r2SCAN meta-GGA gives a Zn atom (bonded to 4 O; 3.57 Å from the defect) at an O vacancy (charge 0; the missing O was bonded to 2 In and 2 Zn; nearest metals In at 1.7 Å, Zn at 1.8 Å, In at 2.4 Å, Ga at 3.0 Å and Zn at 3.5 Å) in amorphous InGaZnO4 (remark: such values missed their lab check; a learned potential made the glass; includes a lasting rearrangement of the glass) a ⁶⁷Zn quadrupolar coupling constant C_Q of 17.2 MHz and an electric-field-gradient (EFG) asymmetry η of 0.56.